NaRh₂AsO₆ (C2/m) was studied in r²SCAN, where its cell volume per atom equals 12.8 Å3/atom.
Within PBEsol+DMFT at 600 K with a fixed double counting, paramagnetic, Y₄Co₄Ga (C2/m) is found to have a DMFT bandgap Eg in the PM phase of 0.0 eV, a m*/m_band (DMFT) of 1.5, a Sommerfeld coefficient γ per formula unit from DMFT of 39.4 mJ/(mol K²), a largest DMFT instantaneous on-site magnetic moment (z component) of 1.47 μB and a maximum single-axis long-lived local moment of the paramagnetic phase from DMFT of 0.4 μB.